Computed values

fluorinated α-Al2O3(0001), with 15.3 F per nm², ligand transfer F* + Hacac → acac* + HF, which hands acac to a top Al atom (originally bonded to 3 O and 3 F), 1.37 nm² cell
functional: rev-vdW-DF2//r²SCAN+rVV10
remark: not checked against measurements
binding energy of the reactant on the surface before reaction (negative if bound): -0.39 eV
overall reaction energy for the lowest-energy surface structure found, separated reactants to separated products: 1.62 eV

the gas-phase dissociation Si(nBu)Cl3⁻ → SiCl3 + nBu⁻
functional: ωB97M-V//ωB97X-D3(BJ)
remark: not checked against measurements
0 K dissociation energy: 4.27 eV

bare Ir(111) slab, Si atom (in C2H6ClSi; bonded to 2 C and Cl, and to Ir of the surface) of reacted SiMe2Cl2 (split into C2H6ClSi (on Ir) and Cl (on Ir)), 0.98 nm⁻² coverage
functional: PBEsol ΔSCF on r²SCAN+rVV10 geometries
remark: not checked against measurements; other products may be lower
core-level Si 2p3/2 binding-energy shift (relative to Si bonded to 2 C and 2 Cl in gaseous SiMe2Cl2, after adding the adsorbate-free surface's work function): -2.31 eV

reaction RhF* + H* → Rh* + HF* on Si-terminated MnP-type RhSi(011) (axes b < a < c)
functional: rev-vdW-DF2
remark: the saddle is only one stage's, and another may be higher; the barrier may be far too high, as the path may not begin at the reactant's lowest pose; the path may not begin at the reactant's pose; DFT didn't follow the whole path
breaking Rh-F bond distance at the TS: 2.09 Å
F–H distance in the transition state, forming bond: 1.43 Å
imaginary frequency of the transition state (magnitude, rigid slab): 537 cm⁻¹
Bader charge on the adsorbate in the transition state (net): -0.79 e
ZPE difference between transition state and initial state: -0.09 eV